1. ScRh3C (Pm-3m): DFT (r2SCAN) colour CIELAB (L*) 80, colour CIELAB (a*) -6, colour CIELAB (b*) 4, colour CIELAB (C*) 7
2. CsTl2MnBr8 (P2/m): r2SCAN+U+rVV10 nearest neighbours (Mn–Br) 2.48 Å, nearest neighbours (Br–Br) 2.87 Å, nearest neighbours (Tl–Br) 3.27 Å, nearest neighbours (Cs–Br) 3.77 Å